Simulation summary

crystal  case  method  remark  reaction energy (each species adsorbed separately) [eV]
elementary step CH3OH* → CH3O* + H* on F-covered Mo(110) with 10.7 preadsorbed F atoms per nm²  1.12 nm² of surface per periodic cell  optB88-vdW//rev-vdW-DF2  not checked against measurements; the layer rearranges into a lower form than its reference; the layer has a lower arrangement that the search missed  -1.23
loss of one H atom from adsorbed CHC to the Ru(0001) surface, leaving C2* and H*, at a CN precoverage of 3.9 per nm²  1.02 nm² of surface per periodic cell  rev-vdW-DF2  not checked against measurements  0.75